C3Li7N9 in #2 | r²SCAN | total magnetic moment per atom 0.00 μ_B/atom